DFT results

| Compound | Symmetry | Case | Method | Result |
|---|---|---|---|---|
| tetragonal Zr₃GeO₈ | I-42m | Te_Ge, 1 in 4 | HSE12 | computed widest gap near the Fermi level 3.934 eV; computed gap between filled and empty levels 3.934 eV |
| rhombohedral As₁₀Te₃ | R-3m | v_As⁰ (site 1 of 5), 52-atom cell | r2SCAN+D3(BJ) | mean outward shift of the defect site's first shell of neighbours 0.060 Å; largest shift of a host atom 0.452 Å |